Computed values

PBEsol+D3(BJ) predicts that a 2D sheet of BiSbTe3 in No. 160 (3L) has an average electron effective mass of 0.08 m₀. DFT (LDA) gives a 2D sheet of cadmium chloride in No. 166 (5L) an average electron effective mass of 0.35 m₀.